DFT results

When CoF2 in Pnma is calculated with r2SCAN+U, the formation enthalpy is -2.3 eV atom⁻¹. Measurements on CoF2 (P42/mnm) find a formation enthalpy of -692 kJ/mol (single crystal, 298 K).